DFT results

When N on O's site in amorphous InGaZnO4 (cooled at 3 K/ps) (at an O site originally bonded to Ga at 1.82 Å, Zn at 1.91 Å, In at 2.07 Å) is calculated with r2SCAN (remark: a learned potential made the glass; not checked against measurements, and a related check on crystals missed; one site in one model; in a larger cell the conduction band may take its electrons), the reaction energy of filling the O vacancy (negative if favourable) (from ½N2, charge 0 when empty and -1 when filled, Fermi level at the conduction band minimum) is 0.39 eV and the reaction energy of filling the O vacancy (negative if favourable) (from ½N2, charge +2 when empty and -1 when filled, Fermi level at the conduction band minimum) is -0.76 eV.
When Os₂B₃ (P6₃/mmc, #194) (r2SCAN-relaxed structure) is calculated with HSE06, the ballistic conductance per area (across the (0001) plane) is 0.287 ×10¹⁵ S/m², the ballistic conductance per area (across the (10-10) plane) is 0.472 ×10¹⁵ S/m², the ballistic conductance per area (across the (11-20) plane) is 0.510 ×10¹⁵ S/m² and the ballistic conductance per area (across the (10-11) plane) is 0.476 ×10¹⁵ S/m².